DFT results

Rb4HCl2 (R-3m)
functional: r2SCAN+rVV10
ΔEf: -1.3 eV per atom

Ca3YTe4 (Pm-3m)
functional: DFT-LDA
ΔEf: -1.6 eV per atom

PtAlSi (F-43m)
functional: DFT (PBEsol)
ΔEf: -0.8 eV per atom

LiThPd₂As₂ (No. 194)
functional: DFT (r2SCAN)
ΔEf: -1.0 eV per atom

RuO₃ (No. 167)
functional: DFT (r2SCAN)
ΔEf: -0.8 eV per atom

K2CaSiO4 (I-4)
functional: DFT-LDA
ΔEf: -2.8 eV per atom

Na₃AsS₄ (No. 121)
functional: DFT (r2SCAN)
ΔEf: -0.9 eV per atom

Li₄ScTaO₆ (No. 71)
functional: DFT (r2SCAN)
ΔEf: -2.9 eV per atom

BaBiI (No. 129)
functional: r2SCAN+rVV10
ΔEf: -1.5 eV per atom

Y₂ZrTc (No. 62)
functional: DFT (r2SCAN)
ΔEf: -0.1 eV per atom

MgMoTeO₆ (No. 18)
functional: r2SCAN+rVV10
ΔEf: -2.0 eV per atom

garnet-type Na₁.₅Li₁.₅ScF₆
functional: DFT (r2SCAN)
ΔEf: -3.6 eV per atom

Na5Pt2H6Cl (I-4m2)
functional: DFT (PBEsol)
ΔEf: -0.5 eV per atom

LiMgPt₂ (No. 187)
functional: DFT (r2SCAN)
ΔEf: -0.6 eV per atom

Ca₂Ge₃ (No. 127)
functional: DFT (r2SCAN)
ΔEf: -0.5 eV per atom

TaW3N (P4/nmm)
functional: DFT (r2SCAN)
ΔEf: -0.5 eV per atom

Sr3SnGeN2 (P21/m)
functional: DFT (PBEsol)
ΔEf: -0.7 eV per atom

Ca₂CuAlSi₂ (No. 187)
functional: DFT (r2SCAN)
ΔEf: -0.4 eV per atom

Ca2MgP2 (Pnma)
functional: r2SCAN+rVV10
ΔEf: -1.2 eV per atom

tetragonal KBH₄
functional: r2SCAN+rVV10
ΔEf: -0.5 eV per atom
experiment: KBH4 (Fm-3m): formation enthalpy -227.4 kJ/mol, or -0.3928 eV/atom (298 K)

Na₂CrSe₂ (No. 72)
functional: r2SCAN+rVV10
ΔEf: -1.0 eV per atom

Nb₉Pd (No. 65)
functional: r2SCAN+rVV10
ΔEf: -0.1 eV per atom

K3SbSe4 (I-43m)
functional: r2SCAN+rVV10
ΔEf: -1.0 eV per atom

ZrSiSe (P4/nmm)
functional: DFT (r2SCAN)
ΔEf: -1.2 eV per atom